Computed values

When Co₂Sn₃Pb in Fmm2, #42 is calculated with PBEsol, the density of states within about 0.2 eV of the Fermi energy is 0.548 states/eV per atom.

When Li2Cu in I4/mmm is calculated with HSE06, the density of states within about 0.2 eV of the Fermi energy is 0.328 states/eV per atom and the ⟨vF⟩ is 8.014 10⁵ m/s.

We ran HSE06 on Fe3Co4Ga in P4/mmm and found that its density of states within about 0.2 eV of the Fermi energy is 0.228 states/eV per atom, its near-EF spin polarization is -0.60 % and its largest local magnetic moment (spin contribution) is 3.232 μB.

We ran PBEsol on SrCuSbF in P4/nmm, #129 and found that its density of states within about 0.2 eV of the Fermi energy is 0.229 states/eV per atom, its arithmetic mean of the Voigt and Reuss shear moduli is 25.74 GPa, its Young's modulus (Voigt–Reuss–Hill average) is 67.51 GPa, its elastic tensor component C11 is 86.35 GPa, its elastic tensor component C12 is 52.86 GPa and its elastic tensor component C13 is 46.66 GPa.

When Ca₄Ru in Pm3̄m, #221 is calculated with LDA, the density of states within about 0.2 eV of the Fermi energy is 0.987 states/eV per atom, the arithmetic mean of the Voigt and Reuss shear moduli is 17.74 GPa, the Young's modulus (Voigt–Reuss–Hill average) is 45.77 GPa, the elastic tensor component C11 is 72.64 GPa, the elastic tensor component C12 is 18.14 GPa and the elastic tensor component C44 is 13.22 GPa.

When FeIr₇ in Fm3̄m, #225 is calculated with LDA (remark: not the ground state; doubtful), the density of states within about 0.2 eV of the Fermi energy is 1.081 states/eV per atom.

We ran HISS+SOC on HfZr₂Al in I4/mmm, #139 and found that its density of states within about 0.2 eV of the Fermi energy is 0.655 states/eV per atom and its ⟨vF⟩ is 3.985 10⁵ m/s.

When Ta₃Ga in Pm3̄n, #223 is calculated with HSE06, the density of states within about 0.2 eV of the Fermi energy is 1.082 states/eV per atom.

When Hf₂InN in R3̄m, #166 is calculated with HSE03, the density of states within about 0.2 eV of the Fermi energy is 0.342 states/eV per atom and the ⟨vF⟩ is 5.083 10⁵ m/s.

We ran PBEsol on CaCd₃O₄ in Pm3̄m, #221 and found that its density of states within about 0.2 eV of the Fermi energy is 0.103 states/eV per atom.

We ran HSE06 on AuPd in P6̄m2, #187 and found that its density of states within about 0.2 eV of the Fermi energy is 0.425 states/eV per atom and its ⟨vF⟩ is 6.803 10⁵ m/s.

We ran TM on Ba₂MnZn₂As₂O₂ in I4/mmm, #139 (biaxial ε∥ = -0.5%, (001) plane) and found that its density of states within about 0.2 eV of the Fermi energy is 0.218 states/eV per atom, its near-EF spin polarization is -58.46 % and its largest local magnetic moment (spin contribution) is 4.251 μB.

When PtNi₃S₆ in R3, #146 is calculated with r2SCAN, the density of states within about 0.2 eV of the Fermi energy is 0.565 states/eV per atom.

We ran HISS on Ir2Ni4In2BC in I4/mmm and found that its density of states within about 0.2 eV of the Fermi energy is 0.327 states/eV per atom.

When SrCaPt3Zn in R3m (-0.75% uniaxial strain along [1-100]) is calculated with r2SCAN, the density of states within about 0.2 eV of the Fermi energy is 0.280 states/eV per atom, the strain energy is 0.565 meV per atom and the longitudinal stress in uniaxial tension (+) or compression (−) is -1.256 GPa.

We ran HSE06 on PdB in Cmcm, #63 and found that its density of states within about 0.2 eV of the Fermi energy is 0.246 states/eV per atom and its ⟨vF⟩ is 7.583 10⁵ m/s.

We ran LDA on Ta2Se in P4/nmm (+1% biaxial strain in the (001) plane) and found that its density of states within about 0.2 eV of the Fermi energy is 0.541 states/eV per atom, its strain energy is 3.567 meV per atom and its average in-plane stress (tensile positive) is 3.656 GPa.

We ran PBEsol on Mg₃Ti₂ in R3̄m, #166 and found that its density of states within about 0.2 eV of the Fermi energy is 0.743 states/eV per atom, its arithmetic mean of the Voigt and Reuss shear moduli is 22.89 GPa, its Young's modulus (Voigt–Reuss–Hill average) is 61.03 GPa, its elastic tensor component C11 is 128.6 GPa, its elastic tensor component C12 is 47.14 GPa and its elastic tensor component C13 is 15.72 GPa.

When HfPtZn4 in P6/mmm is calculated with r2SCAN, the density of states within about 0.2 eV of the Fermi energy is 0.249 states/eV per atom, the unscreened plasma energy averaged over polarisation directions is 4.790 eV, the intraband plasma energy for polarisation parallel to the basal plane is 4.452 eV, the intraband plasma energy for polarisation parallel to the c axis is 5.403 eV, the ρ × λ (directional average) is 16.53 10⁻¹⁶ Ω m² and the ρ0λ within the basal plane is 19.14 10⁻¹⁶ Ω m².

We ran r2SCAN on BaTi₂N₃ in Immm, #71 (using the CaTi₂N₃ cell parameters) and found that its density of states within about 0.2 eV of the Fermi energy is 0.276 states/eV per atom, its unscreened plasma energy averaged over polarisation directions is 3.236 eV and its ρ × λ (directional average) is 20.38 10⁻¹⁶ Ω m².

We ran r2SCAN-L on Zn₄Cu₂Ga in I4/mmm, #139 (using the Au₄Cu₂Ga cell parameters) and found that its density of states within about 0.2 eV of the Fermi energy is 0.305 states/eV per atom.

When ordered La₃As₁.₅P₀.₅ in Cm, #8 (+1.5% uniaxial strain parallel to [100]) is calculated with HSE06, the density of states within about 0.2 eV of the Fermi energy is 0.485 states/eV per atom, the strain energy is 1.251 meV per atom and the longitudinal stress in uniaxial tension (+) or compression (−) is 0.772 GPa.

When Fe₄HfSi₃ in P4/mmm, #123 is calculated with PBEsol (remark: doubtful: the average over energy may be far from the value at the Fermi level itself, and can even change the other way), the density of states within about 0.2 eV of the Fermi energy is 0.354 states/eV per atom.

When W₂Al in I4/mmm, #139 (using the V₂Al cell parameters) is calculated with rev-vdW-DF2, the density of states within about 0.2 eV of the Fermi energy is 0.821 states/eV per atom and the ⟨vF⟩ is 3.400 10⁵ m/s.